DFT results

## interstitial hydrogen beneath the stepped Mo(321) surface, the most weakly bound atom of an adsorbed layer of 14.4 H atoms/nm² (8 per cell), with the others left on the surface, most stable site up to 2.15 Å deep
rev-vdW-DF2 results
height of the hydrogen atom over the uppermost atoms of the pristine surface: -1.33 Å
distance between H and the closest Mo atom: 1.81 Å
distance from H to its nearest H neighbor in the adlayer: 2.41 Å
H Bader charge: -0.50 e

## single-silanol-terminated (101) surface of α-cristobalite SiO<sub>2</sub> with a hydroxyl density of 4.9 nm⁻², etch step (*O)3Si(CH3) + H2O(g) → (*O)2Si(CH3)(OH) + *OH (H2O breaking the Si-O back bond), 1.63 nm² cell
transition-state theory on HSE06-D3(BJ)//r2SCAN+rVV10 results
remark: r2SCAN+rVV10 missed its lab check on barriers
log10(r/s⁻¹) for barrier crossing per vacant site from the gas at 1 Torr and 25 °C: -23.3
log10(r/s⁻¹) for barrier crossing per vacant site from the gas at 1 Torr and 250 °C: -12.5
log10(r/s⁻¹) for barrier crossing per vacant site from the gas at 1 Torr and 600 °C: -6.6
log10(k/s⁻¹) for barrier crossing from the adsorbed state at 25 °C: -22.0
log10(k/s⁻¹) for barrier crossing from the adsorbed state at 250 °C: -7.6
log10(k/s⁻¹) for barrier crossing from the adsorbed state at 600 °C: 0.0

## the gas-phase dissociative electron attachment e⁻ + Mo(CO)5(CNMe) → Mo(CO)5⁻ + CNMe, CNMe: methyl isocyanide
B2GP-PLYP-D3(BJ)//ωB97X-D3(BJ) results
remark: not checked against measurements
0 K thermochemical limit for the reaction: 0.05 eV

## gas-phase dissociation tBuCOOH → tBu + HOCO, parent molecule: pivalic acid
CCSD(T)//ωB97X-D3(BJ) results
remark: not checked against measurements
D_0: 3.91 eV

## a single Mo adatom on Ta(110) with Ru in a quarter of its top layer
DFT-PBEsol results
remark: the same calculation in r2SCAN+rVV10 missed its lab check on metal adatoms; the added element's arrangement is assumed
atomic adsorption energy with respect to the isolated atom (negative means binding): -5.856 eV

## CH<sub>3</sub>Br(ads) → CH<sub>3</sub>(ads) + Br(ads) on Si-terminated NbSi<sub>2</sub>(10-12)
optB88-vdW//rev-vdW-DF2 results
remark: the same calculation in rev-vdW-DF2 missed its lab check
E<sub>TS</sub> − E<sub>IS</sub>, with the adsorbed reactant as initial state: 0.63 eV
transition-state level on the energy profile, with the gas-phase reactant as zero: 0.10 eV

## gas-phase reaction cyclo[CH(CH3)CH2CH2CH2CH2CH2] → cyclo[CH(CH3)CH2CH2CH2CHCH] + H2
ωB97M-V//PBE0-D3(BJ) results
remark: not checked against measurements
heat of reaction, ΔH, at 298 K: 125.6 kJ/mol

## tetragonal PbTiO3 [P4mm], As on Pb's site
DFT-HSE06 results
remark: the host's gap is unsure; this method missed its lab check
(0/+) donor level above the valence band: 2.77 eV
(0/+) donor level below the conduction band: 0.38 eV